Simulation summary

Q: What does HSE give for a defect pair of a vanadium-on-silicon substitution and interstitial fluorine in 4H-SiC (4H polytype, charge -2, spin 1, on the hexagonal site of Si, about Cs symmetry, nucleus: F with 2 Si at 1.86 Å and 1 V at 1.92 Å, part of the defect, 1.92 Å from the atom with the most spin)?
A: The spin-up minus spin-down electron count in the atom's Voronoi cell is 0.034 electrons and the integrated p spin density inside the atomic PAW sphere is 0.001 electrons.

Q: What does HSE give for C on O's site next to a vacancy of O in HfO2 (space group Pca21) (charge +3, spin 1/2, on the O site with 3 Hf at a mean 2.10 Å and the O site with 4 Hf at a mean 2.18 Å, about C1 symmetry, nucleus: Hf with 6 O at 2.02 to 2.18 Å, 2.99 Å from the atom with the most spin) (remark: the electron may be partly the host's own)?
A: The spin-up minus spin-down electron count in the atom's Voronoi cell is 0.031 electrons, the integrated p spin density inside the atomic PAW sphere is 0.001 electrons and the integrated d spin density inside the atomic PAW sphere is 0.014 electrons.